{"compound": "bare amorphous Al2O3", "system": "O atom (in CH3O; bonded to C, and to Al of the surface; accepting an H bond from O) of reacted MeOH (split into CH3O (on Al) and H (on O)), coverage 0.90 per nm²", "method": "HSE06 ΔSCF on r2SCAN+rVV10 geometries", "remark": "one small patch, and a learned potential made the glass; other products may be lower", "EB(O 1s) (adsorbate-free surface E_vac = 0, calibrated to one experimental line) [eV]": 537.24, "O 1s core-level shift with respect to the substrate line [eV]": 0.41}
{"compound": "SiC", "space_group": "P6₃mc, No. 186", "system": "interstitial nitrogen at the basal 90° Shockley partial with an carbon core, 4H polytype, Burgers vector 1/3⟨1-100⟩, line along ⟨11-20⟩, glide plane (0001), core structure: glide set, with the single-period reconstruction, one defect per 12.3 Å of line", "method": "DFT (r2SCAN)", "N nearest-neighbour distance at the dislocation core (q = +1) [angstrom]": 1.71, "Löwdin atomic charge of N at the dislocation core (defect charge state +1) [e]": -0.99, "separation between the most favourable binding site and the centre of the dislocation core in charge state +1 [angstrom]": 1.4, "ΔV/V (Voronoi) of its most favorable site in the clean core (q = +1) [%]": -1.8}
{"compound": "F-decorated V_O near the interface between amorphous Al₂O₃ and the (2̄01) face of β-Ga₂O₃", "system": "1.4 Å deep in a-Al₂O₃, measured from interface 1", "method": "hybrid DFT (HSE06)", "remark": "one site in one model; not checked against measurements", "binding energy (positive if bound) relative to interstitial F 5.2 Å into the amorphous Al2O3 (Fermi level at the CBM of β-Ga2O3) [eV]": 3.01}
{"compound": "NH₂/NH-terminated β-Si₃N₄(0001) (6.0 and 6.0 nm⁻², respectively)", "system": "reaction N-H* + Ge(OMe)4 → N-Ge(OMe)3* + MeOH (first ligand exchange), lateral cell size 1.50 nm²", "method": "r2SCAN+rVV10", "remark": "not checked against measurements", "E_ads before reaction (negative = bound) [eV]": -0.90, "reaction energy from separated reactants to separated products [eV]": -0.40, "net energy change from isolated reactants to isolated products at the most favorable site examined [eV]": -0.48, "energy of the adsorbed products relative to the separated reactants, prior to desorption [eV]": -0.77, "ΔE_des (gaseous product) [eV]": 0.37}
{"compound": "a-SiO₂/a-InGaZnO₄ stack", "system": "O atom (bonded to 1 H at 1.04 Å and 2 Ga at 1.84 to 1.98 Å; bonded to the added H; 4.6 Å into the amorphous InGaZnO4 from the interface) at a Ga vacancy with added 3 H (charge 0; 3.0 Å into the amorphous InGaZnO4 from the interface) in a stack", "method": "r2SCAN ΔSCF on HSE06 geometries", "remark": "atoms' shifts narrowly missed their lab check; one small model of the interface; includes a wider rearrangement of the stack; an unsure alignment; atoms move off their sites", "O 1s CLS vs. mean BE inside defect-free a-InGaZnO₄ [eV]": 0.95}
{"compound": "Pca21-phase HfO₂ with strontium on 3.12% of its cation sites, 1.56% of its O sites vacant to compensate and a further 1.56% vacant without compensation", "system": "zero stress, single Hf₃₁SrO₆₂ SQS, homogeneous polarization switching via Pbcm, O ions crossing the cation planes", "method": "r2SCAN+rVV10", "V/N_cation at the transition state [Å³]": 32.44, "calculated energy band gap (at the transition state) [eV]": 1.70}
{"compound": "amorphous InGaZnO_x (In/Ga/Zn molar ratio 2/1/2)", "system": "In atom (bonded to 5 O; 3.38 Å from the defect) at an O vacancy holding one H (charge -1; as H on metal; the missing O was bonded to 2 In and 1 Ga; nearest metals Ga at 1.6 Å, In at 1.6 Å, In at 2.8 Å, Ga at 3.2 Å and Zn at 3.5 Å)", "method": "DFT (r2SCAN)", "remark": "not checked against measurements; a learned potential made the glass; it may ionize in a larger cell; metals trap two of the electrons, and in HSE06 such forms are almost never as stable as charge +1; without the cell's charged background, about 0.2 eV higher per unit of positive charge; with the core hole its sign may differ", "initial-state In 1s binding energy relative to the average for indium in the defect-free film [eV]": 0.03, "initial-state In 1s core-level binding energy shift relative to the same atom in the defect-free structure [eV]": 0.27}
{"compound": "hydroxylated hexagonal La2O3(0001), with 10.0 OH per nm²", "system": "reaction O-H* + HfCp(NMe2)3 → O-Hf(C5H5)(NMe2)2* + HNMe2 (first ligand exchange), 1.20 nm² cell", "method": "HSE06-D3(BJ)//r2SCAN+rVV10", "calculated thin-slab band gap including surface states before the reaction [eV]": 4.36, "vacuum-referenced highest occupied level of the unreacted slab [eV]": -5.23, "pre-reaction slab LUMO (vs. vacuum) [eV]": -0.87, "calculated transition-state bandgap of the thin slab with surface states included [eV]": 3.95, "calculated electronic gap of the thin slab model with its surface states following the reaction and release of any volatile product [eV]": 4.31, "vacuum-aligned highest occupied eigenvalue of the slab in the final state without any gas-phase product [eV]": -5.17}
{"compound": "α-cristobalite SiO₂(101) surface with a coverage of 4.9 Cl/nm²", "system": "etch step (*O)2SiCl2 + Cl2(g) → (*O)SiCl3 + *OCl (Cl2 breaking the Si-O back bond; once the site has reacted with 1 HCl), 1.63 nm² slab model", "method": "r2SCAN+rVV10", "remark": "charges from the smooth valence density", "net charge of the gas-derived atoms from Bader analysis of the adsorbed product state [e]": -0.51}
{"compound": "reaction Ir(C2H4)2(Cp)* → Ir(cyclo[CCHCHCHCH])(C2H4)2* + H* on Ir(211)", "method": "harmonic transition-state theory on r2SCAN+rVV10//rev-vdW-DF2", "remark": "the same calculation in rev-vdW-DF2 missed its lab check on barriers; an adsorbate's ring lies on the surface, and has nearly left its metal; the barrier may be far too high, as the path may not begin at the reactant's lowest pose; it probably has a faster way to split", "base-10 logarithm of the forward reaction rate constant in s⁻¹ at 200 °C": 1.0, "base-10 logarithm of the forward reaction rate constant in s⁻¹ at 300 °C": 2.9, "base-10 logarithm of the forward reaction rate constant in s⁻¹ at 400 °C": 4.2, "log10 of the reverse rate coefficient in s⁻¹ per surface site at 300 °C, for unit coverages of the reacting species": -5.5}
{"compound": "the reaction HI* → H* + I* on Mo(110) precovered with 6.2 Br per nm²", "system": "1.12 nm² cell", "method": "rev-vdW-DF2", "remark": "the saddle is mainly another motion than the bond's breaking", "r(I···H) of the scissile bond in the transition structure [angstrom]": 1.67, "imaginary frequency of the transition state (magnitude, rigid slab) [cm^-1]": 122, "q_Bader(ads) at the TS [e]": 0.04, "zero-point energy correction to the forward activation energy [eV]": -0.02}
{"compound": "aqueous cleavage of the Ge-Ge bond of Ge(OGeH3)2(GeH3)-GeH3 (a cluster model of germanium under its native oxide) by F⁻", "system": "3 additional explicit water molecules, 1 M etchant, direct pathway without adduct formation", "method": "LC-ωPBE-D3(BJ)/SMD//B3LYP-D4", "remark": "this method missed its lab check; the change with temperature is unreliable; ωB97M-V's barriers for Ge and SiGe are far above those from measured etch rates", "log10 of the reaction rate per bond in 1/s from the Eyring equation at 80 °C with 1 M etchant": -9.1}
{"compound": "adsorbate-free rutile-type TiO₂(110)", "system": "ordered monolayer of the phosphonic acid C11H26NO3P (R-PO(OH)2 → RPO3H* + H*, R = 11-aminoundecyl, H* on a surface anion), grafting density 3.49 molecules/nm², 2 per simulation cell", "method": "BEEF-vdW on rev-vdW-DF2 geometries", "remark": "this kind of calculation missed its lab check; sensitive to the slab's thickness; such changes were mostly too negative; protons moved, so the layer isn't quite the equation's product", "work function shift ΔΦ on coating (vacuum-level step, excluding band bending) [eV]": -2.21}
{"compound": "amorphous InGaZnO_x (In/Ga/Zn molar ratio 3/2/1)", "system": "O atom (bonded to 3 Ga; 3.37 Å from the defect) at interstitial H (charge +1; as a hydroxyl; nearest metals Ga at 2.3 Å, Zn at 2.5 Å, Ga at 2.7 Å, In at 2.7 Å and Ga at 3.0 Å)", "method": "LAK on r2SCAN geometries", "remark": "such values missed their lab check; a learned potential made the glass", "C_Q(¹⁷O) [MHz]": 5.51}
{"compound": "adsorbed 1,5-COD layer on Rh(100)", "system": "1.16 nm² cell, cod: 1,5-cyclooctadiene", "method": "RPBE//rev-vdW-DF2", "remark": "not checked against measurements; a forced packing, past saturation", "adsorption energy per adsorbate averaged over the adlayer, 4.3 per square nanometre, negative if bound [eV]": 2.01}
{"compound": "initially clean Ag(111) after adsorption of 3.5 S atoms per nm²", "system": "removal of one surface atom as Ag(g), A = 0.86 nm² per surface cell", "method": "r2SCAN+rVV10", "remark": "not checked against measurements; an upper bound", "lowest-energy removal cost among the sites examined, any ligands taken off the surface [eV]": 3.35}
{"compound": "reaction Ru(dmpd)2* + O* → Ru(CH3C(CH)CHC(CH2)CH3)(dmpd)* + OH* on Ru(0001) precovered with 7.5 O per nm²", "system": "1.59 nm² cell, dmpd: 2,4-dimethylpentadienyl", "method": "rev-vdW-DF2", "r(C···H) of the scissile bond in the transition structure [angstrom]": 1.35, "H···O distance in the TS geometry (bond making) [angstrom]": 1.29, "imaginary frequency of the transition state (magnitude, rigid slab) [cm^-1]": 1399, "q_Bader(ads) at the TS [e]": -0.41, "zero-point energy correction to the forward activation energy [eV]": -0.25}
{"compound": "amorphous Ga-Zn oxide (Ga:Zn = 1:5)", "system": "H atom (neighbours Zn at 1.66 Å (which has 3 O), Zn at 1.68 Å (4 O); nearest O at 2.61 and 2.78 Å) at interstitial H (charge -1; as H on metal; nearest metals Zn at 1.7 Å, Zn at 1.7 Å, Ga at 2.9 Å, Zn at 3.2 Å and Zn at 3.2 Å)", "method": "HSE06 on r2SCAN geometries", "remark": "such values missed their lab check, which had only other elements; a learned potential made the glass; usually not the lowest form at this charge", "quadrupolar coupling C_Q(²H) [MHz]": -0.043, "EFG tensor asymmetry": 0.74}
{"compound": "bare Al(111) slab", "system": "C atom (bonded to 3 H and C; one of 4 alike) of intact adsorbed Hf(NEtMe)4, coverage 0.69 × 10¹⁴ cm⁻²", "method": "PBEsol ΔSCF on r2SCAN+rVV10 geometries", "remark": "not checked against measurements; the hole is probably overscreened in this small cell; a charge-transfer final state, so the main line may lie higher", "core-level C 1s binding-energy shift (relative to C bonded to 3 H and C in gaseous Hf(NEtMe)4, after adding the adsorbate-free surface's work function) [eV]": -0.43}
{"compound": "monoclinic HfO2", "space_group": "P21/c", "system": "Ca on Hf's site next to S on O's site, charge +1, spin 1/2, on the O site with 3 Hf at a mean 2.08 Å, about C1 symmetry, nucleus: Hf with 6 O at 2.02 to 2.20 Å and 1 S at 2.50 Å, 2.5 Å from the atom with the most spin", "method": "r2SCAN on HSE06 geometries", "remark": "this charge is never the stable one; the isotropic part lacks core polarization", "A_iso(¹⁷⁷Hf) [MHz]": -11.9, "axial part (A∥ − A_iso)/2 of the ¹⁷⁷Hf hyperfine tensor [MHz]": 0.70}
{"compound": "Ca₄Ti₃O₁₀ (Ruddlesden-Popper)", "system": "(001) film at +2% biaxial strain, space group Pc, the ideal Ruddlesden-Popper cell's axes a ≤ b, single domain at 0 K and fixed strain", "method": "DFT (PBEsol)", "remark": "the same calculation in r2SCAN+rVV10 missed its lab check; the Ruddlesden-Popper cell can't hold tilts that may lower it; the cell is polar, so this may be a frozen ferroelectric's response", "smallest eigenvalue of the static dielectric tensor": 29.2, "median eigenvalue of the static permittivity tensor εs": 74.8, "largest principal static dielectric constant": 80.3}
{"compound": "a Si dangling bond (backed by two Si and one O) with Sb in place of the Si near the interface of La-doped HfO2/SiO2 on Si(001)", "system": "0.4 Å into the Si from interface 4, the lower (001) face of Si against SiO2", "method": "DFT (r2SCAN)", "remark": "one site in one model; shallow levels aren't counted", "charge state stable for all Fermi levels in the Si band gap [e]": 0.00}
{"compound": "clean wz-ZnO(101̄0) surface", "system": "ordered monolayer of the phosphonic acid C6H6F9O3P (R-PO(OH)2 → RPO3H* + H*, R = 1H,1H,2H,2H-perfluorohexyl, H* on a surface anion), grafting density 2.98 molecules/nm², 1 per simulation cell", "method": "optB88-vdW on rev-vdW-DF2 geometries", "remark": "this kind of calculation missed its lab check; such changes were mostly too negative", "work function shift ΔΦ on coating (vacuum-level step, excluding band bending) [eV]": 0.89}
{"compound": "reaction of the F⁻ anion with Zr(OH)₃–OZr(OH)₃ (model compound for ZrO₂) that cleaves the Zr–O linkage in water", "system": "pathway with the entering group first bound to the metal, at 1 M etchant with 3 more explicit waters", "method": "PBE0-D3(BJ)/SMD//B3LYP-D4", "remark": "this method missed its lab check; includes the metal's uptake of water; the metal may hold too few waters; forms with a further bridge, which can be much lower, were left out", "free energy of the Zr–F bond-forming transition state TS1 relative to the isolated reactants at 25 °C [kJ mol⁻¹]": -1.4, "relative Gibbs energy ΔG of the intermediate (bond uncleaved, incoming non-water group bound to the metal, 25 °C, separated reactants as zero) [kJ mol⁻¹]": -72.8, "relative free energy of TS2 at 25 °C (Zr-O cleavage, separated reactants taken as zero) [kJ mol⁻¹]": -27.7}